Simulation summary

Crystal & Space group & Case & Method & Perpendicular relaxation of the outermost oxygen atoms away from the slab's central plane [angstrom] \\
\hline
GaTaO4 & Cmmm & (010) surface, ending in O over GaTaO2 & DFT-r2SCAN & 0.01 \\
MnKO4 (210) & Pnma & terminated by O over O and KMnO2 & DFT-r2SCAN & 0.25 \\